First-principles data

We ran ωB97X-D3(BJ) on gaseous MgI(NH2) (name: amidoiodomagnesium) and found that its interatomic distance d(Mg-I) is 2.516 angstrom, its interatomic distance d(Mg-N) is 1.879 angstrom and its angle between the Mg–I and Mg–N bonds is 180 deg.

We ran ωB97X-D3(BJ) on gaseous MgI (name: magnesium monoiodide) and found that its interatomic distance d(Mg-I) is 2.543 angstrom.